DFT results

With SevenNet-0+D3(BJ) (machine-learned potential), we obtain for TaIn<sub>2</sub>SbO<sub>8</sub> in Cm a formation energy from the elements of -1.89 eV per atom. Calculations on CdZn<sub>5</sub>Mg<sub>2</sub>O<sub>8</sub> in P1 with r2SCAN meta-GGA yield a Cd–neighbour distance averaged over the 4 closest atoms of 2.174 Å. With GGA-PBEsol, we obtain for the (100) surface of Pd4GeSi in C2/m (13.2 Å film) an average nearest-neighbor distance of 2.434 Å, a slab thickness between the outermost nuclei of 11.17 Å and a shortest interatomic contact of 2.363 Å. With GGA-PBEsol, we obtain for Zn<sub>6</sub>SeTe<sub>5</sub> in P3m1 a formation energy from the elements of -0.42 eV per atom.